We ran MACE-MPA-0 (machine-learned potential) on the (10-10) surface of trigonal YSc<sub>2</sub>N<sub>3</sub> (yttrium scandium nitride) in P-3m1, #164 (11.3 Å thin film) and found that its surface energy is 2.4 J/m2. When the (110) surface of tetragonal InAlN<sub>2</sub> (indium aluminum nitride) in I-42d, #122 (5.0 Å thin film) is calculated with PBE, the theoretical smallest direct gap is 0.776 eV. Experiment gives Al0.5In0.5N (alloy, wurtzite, P63mc) an optical gap of 2.56 eV (film, sputtered on sapphire, degenerate n-type 10^20-10^21 cm-3, Burstein-Moss shifted). We ran PBE+D3(BJ) on a sheet of In3GaTeSe3 in Cm (2 layers) (remark: doubtful) and found that its ionization energy is 5.6 eV. When Te<sub>Bi</sub> (next to 2 La, 4 Mg and 1 Na) in monoclinic NaMg<sub>4</sub>LaBi<sub>4</sub> intermetallic in P2/m, #10 (x_Te = 12.5%) is calculated with PBEsol, the lattice constant a is 7.574 Å, the lattice constant b is 4.797 Å, the lattice constant c is 8.238 Å, the mean distance from the doped site to its 7 nearest neighbours is 3.140 Å and the change in volume per atom is -0.455 %. When a sheet of CaAsTe3 in R-3 (2 layers) is calculated with LDA, the theoretical smallest direct gap is 0.712 eV. When a sheet of SnBiSbTe4 in R3m (2 layers) is calculated with HSE06 (remark: doubtful), the ionization energy is 5.0 eV. When the (10-10) surface of α-AgGaO<sub>2</sub> (3.5 Å thin film) is calculated with SevenNet-0 (machine-learned potential), the surface energy is 1.4 J/m2. We ran PBE on monoclinic Ni<sub>3</sub>Sn<sub>4</sub> intermetallic in C2/m, #12 and found that its density of states within about 0.2 eV of the Fermi level is 0.400 states/eV per atom. When the (110) surface of zinc-blende ZnS (11.6 Å thin film) is calculated with r2SCAN, the surface energy is 0.5 J/m2. When cubic AlGa<sub>3</sub>P<sub>4</sub> (aluminum gallium phosphide) in P-43m, #215 is calculated with GFN1-xTB (tight binding), the volume is 22 Å³/atom. We ran PBEsol on the (100) surface of monoclinic Cu<sub>2</sub>NI in C2, #5 (4.7 Å thin film) and found that its electron affinity is 5.0 eV. We ran PBEsol on the (001) surface of orthorhombic TiNiSi<sub>2</sub> (titanium nickel silicide) in Pmmn, #59 (9.7 Å thin film) and found that its work function is 3.6 eV. When the (100) surface of tetragonal GeSc<sub>2</sub>Te<sub>4</sub> in I-4m2, #119 (8.9 Å thin film) is calculated with PBE, the electron affinity is 4.2 eV. When monoclinic Hg<sub>2</sub>Al<sub>3</sub>InSe<sub>8</sub> (mercury aluminum indium selenide) in C2, #5 is calculated with PBEsol, the volume is 26 Å³/atom. When Ga<sub>Si</sub> (site 2 of 4) in monoclinic Si in C2/m, #12 (x_Ga = 6.25%) is calculated with r2SCAN, the lattice constant a is 14.01 Å, the lattice constant b is 3.812 Å, the lattice constant c is 6.364 Å, the mean distance from the doped site to its 4 nearest neighbours is 2.436 Å and the change in volume per atom is 0.934 %. We ran PBEsol on trigonal Mg<sub>3</sub>ZnCd<sub>2</sub>Te<sub>6</sub> (magnesium zinc cadmium telluride) in P31m, #157 and found that its density is 4.778 g/cm³, its mean distance to the nearest neighbour is 2.724 Å, its lattice constant a is 7.826 Å, its lattice constant c is 7.396 Å, its mean distance from Zn to its 4 nearest neighbours is 2.641 Å and its mean distance from Cd to its 4 nearest neighbours is 2.824 Å.